DFT results

Calculations on Cu2TlAlSeS3 (P1) with r²SCAN yield a formation energy of -0.61 eV per atom.